Computed values

We ran r2SCAN+D3(BJ)-ATM on Mg2Si2GeO8 in C2 and found that its formation energy per atom is -2.72 eV/atom.